At the PBE+D3(BJ) level, the Se<sub>I</sub> defect in SbSI (space group Pnma, no. 62) (1/8 substitution) shows a net magnetic moment of the simulation cell (spin only) of 0.960 Bohr magnetons and a largest atomic spin magnetic moment of 0.293 Bohr magnetons.
According to DFT-LDA, the Al<sub>V</sub> defect in TiVS<sub>4</sub> (space group P-3m1, no. 164) (-2.4% biaxial strain in the (0001) plane, 1/4 doping) (remark: doubtful) has a net magnetic moment of the simulation cell (spin only) of 0.000 Bohr magnetons.
At the rVV10 level, the Va<sub>W</sub><sup>0</sup> defect in 2H-WSe<sub>2</sub> (space group P6<sub>3</sub>/mmc, no. 194) (periodic cell with 24 atoms) (remark: doubtful) shows a net magnetic moment of the simulation cell (spin only) of 0.181 Bohr magnetons and a largest atomic spin magnetic moment of 0.028 Bohr magnetons.
According to DFT (PBE), the F<sub>O</sub> defect in ZrO<sub>2</sub> (space group Ccce, no. 68) (25% F doping, +1.5% biaxial strain in the (110) plane) (remark: doubtful: the moment doesn't fit the electron count, so bands are partly filled on this k-mesh) has a net magnetic moment of the simulation cell (spin only) of 0.578 Bohr magnetons and a largest atomic spin magnetic moment of 0.156 Bohr magnetons.
At the DFT (PBEsol) level, the N<sub>O</sub> defect in HfO<sub>2</sub> (space group P4<sub>2</sub>/nmc, no. 137) (12.5% N doping, -2% biaxial strain in the (001) plane) (remark: doubtful) shows a net magnetic moment of the simulation cell (spin only) of 1 Bohr magnetons and a largest atomic spin magnetic moment of 0.437 Bohr magnetons.
At the DFT (PBE) level, a neutral Ni-on-As antisite in NiAsSe (space group P213) (24-atom cell) (remark: doubtful) shows a net magnetic moment of the simulation cell (spin only) of 0.292 Bohr magnetons and a largest atomic spin magnetic moment of 0.186 Bohr magnetons.
At the r2SCAN+rVV10 level, the Hf<sub>W</sub> defect in ordered W<sub>0.5</sub>Mo<sub>0.5</sub>O<sub>2</sub> (space group P-6m2, no. 187) (1/4 substitution) (remark: doubtful) shows a net magnetic moment of the simulation cell (spin only) of 0.116 Bohr magnetons and a largest atomic spin magnetic moment of 0.018 Bohr magnetons.
At the DFT (PBEsol) level, the Va<sub>In</sub><sup>0</sup> defect in LiInTi<sub>2</sub>O<sub>6</sub> (space group R3, no. 146) (periodic cell with 40 atoms) shows a net magnetic moment of the simulation cell (spin only) of 3 Bohr magnetons and a largest atomic spin magnetic moment of 0.373 Bohr magnetons.
According to DFT (PBE), the W<sub>Se</sub><sup>0</sup> defect (site 1 of 3) in ordered WS<sub>0.5</sub>Se<sub>1.5</sub> (space group P3m1, no. 156) (periodic cell with 24 atoms) (remark: doubtful: the moment doesn't fit the electron count, so bands are partly filled on this k-mesh) has a net magnetic moment of the simulation cell (spin only) of 1.898 Bohr magnetons and a largest atomic spin magnetic moment of 1.480 Bohr magnetons.
At the DFT (PBE) level, the Va<sub>Ca</sub><sup>0</sup> defect in Ca<sub>4</sub>Al<sub>6</sub>O<sub>13</sub> (space group I-43m, no. 217) (periodic cell with 46 atoms) (remark: doubtful) shows a net magnetic moment of the simulation cell (spin only) of 0.478 Bohr magnetons and a largest atomic spin magnetic moment of 0.359 Bohr magnetons.
According to r2SCAN meta-GGA, the Cu<sub>i</sub><sup>0</sup> defect in SrCeO<sub>3</sub> (space group P3m1, no. 156) (-1.5% biaxial epitaxial strain on (0001) (ordered-phase indexing), 45-atom simulation cell) has a net magnetic moment of the simulation cell (spin only) of 1 Bohr magnetons and a largest atomic spin magnetic moment of 0.192 Bohr magnetons.
According to revPBE, the Li<sub>i</sub><sup>0</sup> defect in rutile MnF<sub>2</sub> (periodic cell with 24 atoms) (remark: doubtful) has a net magnetic moment of the simulation cell (spin only) of 0.008 Bohr magnetons and a largest atomic spin magnetic moment of 4.385 Bohr magnetons.